First-principles data

* the reaction SiH* → H* + Si* on Ru(0001) precovered with 11.8 O per nm², 1.02 nm² cell: harmonic transition-state theory on r2SCAN+rVV10//rev-vdW-DF2 (remark: the same calculation in rev-vdW-DF2 missed its lab check on clean surfaces' barriers; the barrier may be too high, as the path starts above the reactants' lowest state) log10(k1/s⁻¹), forward step, T = 200 °C 6.6, log10(k1/s⁻¹), forward step, T = 300 °C 7.8, log10(k1/s⁻¹), forward step, T = 400 °C 8.7, 300 °C reverse rate constant per site at unit coverages, log10(k/s⁻¹) 11.8
* the reaction CH3N(CH2)CH3* → CH3N(CH)CH3* + H* on Cu(111): harmonic transition-state theory on rev-vdW-DF2 (remark: this method missed its lab check on barriers) log10(k1/s⁻¹), forward step, T = 200 °C 3.4, log10(k1/s⁻¹), forward step, T = 300 °C 5.2, log10(k1/s⁻¹), forward step, T = 400 °C 6.5, 300 °C reverse rate constant per site at unit coverages, log10(k/s⁻¹) 8.5
* Si2H6(ads) → SiH3SiH2(ads) + H(ads) on Mo(110) at a Si precoverage of 10.7 nm⁻², periodic surface cell of 1.12 square nanometres: harmonic transition-state theory on rev-vdW-DF2 (remark: this method missed its lab check on clean surfaces' barriers) log10(k1/s⁻¹), forward step, T = 200 °C 10.6, log10(k1/s⁻¹), forward step, T = 300 °C 10.8, log10(k1/s⁻¹), forward step, T = 400 °C 11.0, 300 °C reverse rate constant per site at unit coverages, log10(k/s⁻¹) 2.0, reactive sticking coefficient at 300 °C (log10) -1.1
* reaction AlCl* → Al* + Cl* on Al/Ni-terminated NiAl(110) precovered with 10.7 O per nm², periodic surface cell of 0.94 square nanometres: harmonic transition-state theory on RPBE//rev-vdW-DF2 (remark: the surface itself rearranges; only an estimate, as no saddle converged) log10(k1/s⁻¹), forward step, T = 200 °C -5.8, log10(k1/s⁻¹), forward step, T = 300 °C -2.5, log10(k1/s⁻¹), forward step, T = 400 °C -0.2, 300 °C reverse rate constant per site at unit coverages, log10(k/s⁻¹) 13.1
* SiCH3(ads) → CH3(ads) + Si(ads) on NiSi(111) (Ni/Si termination): harmonic transition-state theory on optB88-vdW//rev-vdW-DF2 (remark: the same calculation in rev-vdW-DF2 missed its lab check on barriers) log10(k1/s⁻¹), forward step, T = 200 °C -1.2, log10(k1/s⁻¹), forward step, T = 300 °C 1.2, log10(k1/s⁻¹), forward step, T = 400 °C 2.8, 300 °C reverse rate constant per site at unit coverages, log10(k/s⁻¹) -1.2
* the reaction MoO2Cl2* + SiH3* → MoO2Cl* + SiH3Cl* on Si-terminated Mo3Si(110): harmonic transition-state theory on r2SCAN+rVV10//rev-vdW-DF2 (remark: the same calculation in rev-vdW-DF2 missed its lab check on barriers) common logarithm of the rate constant of the forward reaction in s⁻¹ per site, at 200 °C and unit coverages 2.5, common logarithm of the rate constant of the forward reaction in s⁻¹ per site, at 300 °C and unit coverages 4.3, common logarithm of the rate constant of the forward reaction in s⁻¹ per site, at 400 °C and unit coverages 5.6, 300 °C reverse rate constant per site at unit coverages, log10(k/s⁻¹) 2.1
* reaction Rh(C2H4)2(acac)* + O* → Rh(C2H4)2* + CH3C(O)2CHC(CH3)O* on Rh(111), acac: acetylacetonate: harmonic transition-state theory on RPBE//rev-vdW-DF2 (remark: only an estimate, as no saddle converged) common logarithm of the rate constant of the forward reaction in s⁻¹ per site, at 200 °C and unit coverages 0.6, common logarithm of the rate constant of the forward reaction in s⁻¹ per site, at 300 °C and unit coverages 3.0, common logarithm of the rate constant of the forward reaction in s⁻¹ per site, at 400 °C and unit coverages 4.7, 300 °C reverse rate constant per site at unit coverages, log10(k/s⁻¹) 5.5
* surface reaction MoI2_ads + H_ads → MoI_ads + HI_ads on Si-terminated tetragonal MoSi2(112): harmonic transition-state theory on optB88-vdW//rev-vdW-DF2 (remark: the same calculation in rev-vdW-DF2 missed its lab check on barriers; the saddle has no imaginary mode on a rigid slab) common logarithm of the rate constant of the forward reaction in s⁻¹ per site, at 200 °C and unit coverages -6.4, common logarithm of the rate constant of the forward reaction in s⁻¹ per site, at 300 °C and unit coverages -3.0, common logarithm of the rate constant of the forward reaction in s⁻¹ per site, at 400 °C and unit coverages -0.6, 300 °C reverse rate constant per site at unit coverages, log10(k/s⁻¹) 12.5
* Ti(NH)Cl* → TiCl* + NH* on N/Ti-terminated TiN(100): harmonic transition-state theory on RPBE//rev-vdW-DF2 (remark: the saddle has no imaginary mode on a rigid slab) log10(k1/s⁻¹), forward step, T = 200 °C -13.7, log10(k1/s⁻¹), forward step, T = 300 °C -9.1, log10(k1/s⁻¹), forward step, T = 400 °C -5.9, 300 °C reverse rate constant per site at unit coverages, log10(k/s⁻¹) 10.0
* the reaction Ti(CH2)* → Ti* + CH2* on Al-terminated γ-TiAl(110): harmonic transition-state theory on r2SCAN+rVV10//rev-vdW-DF2 (remark: the same calculation in rev-vdW-DF2 missed its lab check on barriers; the saddle has no imaginary mode on a rigid slab; the energy of spin polarization is rev-vdW-DF2's; the barrier may be too low, as DFT didn't follow the whole path; the slab's lower magnetic state isn't used) log10(k1/s⁻¹), forward step, T = 200 °C 2.1, log10(k1/s⁻¹), forward step, T = 300 °C 4.0, log10(k1/s⁻¹), forward step, T = 400 °C 5.4
* reaction Ta(N(CH3)2)3(NH)* → Ta(N(CH3)2)3* + NH* on N-terminated ε-TaN(10-11): harmonic transition-state theory on RPBE//rev-vdW-DF2 (remark: the saddle has no imaginary mode on a rigid slab) log10(k1/s⁻¹), forward step, T = 200 °C -1.3, log10(k1/s⁻¹), forward step, T = 300 °C 1.1, log10(k1/s⁻¹), forward step, T = 400 °C 2.7, 300 °C reverse rate constant per site at unit coverages, log10(k/s⁻¹) 0.7
* fragmentation of the adsorbed aluminum amidinate Al(Me-amd)(CH3) into Al(Me-amd)* + CH3* on IrAl(110) terminated by a layer of aluminum and iridium atoms, Me-amd: N,N'-dimethylacetamidinate: harmonic transition-state theory on optB88-vdW//rev-vdW-DF2 (remark: the same calculation in rev-vdW-DF2 missed its lab check on barriers) log10(k1/s⁻¹), forward step, T = 200 °C 7.2, log10(k1/s⁻¹), forward step, T = 300 °C 8.3, log10(k1/s⁻¹), forward step, T = 400 °C 9.0, 300 °C reverse rate constant per site at unit coverages, log10(k/s⁻¹) 6.7
* bond scission in SiH2Cl* yielding SiH2* + Cl* on Si-terminated TiSi(210) (axes chosen so that b < c < a): harmonic transition-state theory on RPBE//rev-vdW-DF2 log10(k1/s⁻¹), forward step, T = 200 °C 12.1, log10(k1/s⁻¹), forward step, T = 300 °C 12.2, log10(k1/s⁻¹), forward step, T = 400 °C 12.3, 300 °C reverse rate constant per site at unit coverages, log10(k/s⁻¹) 10.2
* AlH(CH3)2Cl* → AlH(CH3)Cl* + CH3* on Al/Sc-terminated Al3Sc(111): harmonic transition-state theory on RPBE//rev-vdW-DF2 log10(k1/s⁻¹), forward step, T = 200 °C 2.2, log10(k1/s⁻¹), forward step, T = 300 °C 4.0, log10(k1/s⁻¹), forward step, T = 400 °C 5.2, 300 °C reverse rate constant per site at unit coverages, log10(k/s⁻¹) 5.3
* TiSi2(131) surface step SiCl2I(ad) → SiClI(ad) + Cl(ad) (Strukturbericht C54, Si/Ti-terminated, cell edges a < b < c): harmonic transition-state theory on optB88-vdW//rev-vdW-DF2 (remark: the same calculation in rev-vdW-DF2 missed its lab check on barriers; the saddle is mainly another motion than the bond's breaking; further bonds break past the saddle) log10(k1/s⁻¹), forward step, T = 200 °C 7.2, log10(k1/s⁻¹), forward step, T = 300 °C 8.1, log10(k1/s⁻¹), forward step, T = 400 °C 8.7, 300 °C reverse rate constant per site at unit coverages, log10(k/s⁻¹) -1.9
* decomposition of adsorbed Ta(CH3C(CH2)CH3)F4 into adsorbed TaF4 and adsorbed CH3C(CH2)CH3 on the Al-terminated (110) surface of Al3Ta: harmonic transition-state theory on optB88-vdW//rev-vdW-DF2 (remark: the same calculation in rev-vdW-DF2 missed its lab check on barriers; the barrier may be too low, as DFT didn't follow the whole path) log10(k1/s⁻¹), forward step, T = 200 °C 4.5, log10(k1/s⁻¹), forward step, T = 300 °C 6.0, log10(k1/s⁻¹), forward step, T = 400 °C 7.1, 300 °C reverse rate constant per site at unit coverages, log10(k/s⁻¹) 4.4